When MnCu3 (space group I4/mmm) is calculated with r2SCAN, the maximum local moment m_max is 3.91 μ_B, the magnetic polarization J is 0.00 T, the magnitude of the spin polarization at the Fermi level is 0.00 % and the magnetic energy difference ΔE = E_other − EFM (lowest-energy other order) is -64 meV per magnetic atom.
When Zn3MnO4 (space group P3m1, no. 156) is calculated with r2SCAN+U, the maximum local moment m_max is 3.96 μ_B, the magnetic polarization J is 0.00 T and the magnetic energy difference ΔE = E_other − EFM (lowest-energy other order) is -125 meV per magnetic atom.
We ran r2SCAN on Fe2Ni (space group Immm, no. 71) and found that its maximum local moment m_max is 2.97 μ_B, its magnetic polarization J is 2.19 T, its magnitude of the spin polarization at the Fermi level is 52 % and its magnetic energy difference ΔE = E_other − EFM (lowest-energy other order) is 76 meV per magnetic atom.
When CuPtO2 (space group I-4m2, no. 119) is calculated with r2SCAN+U, the maximum local moment m_max is 0.65 μ_B, the magnetic polarization J is 0.00 T and the magnetic energy difference ΔE = E_other − EFM (lowest-energy other order) is -18 meV per magnetic atom.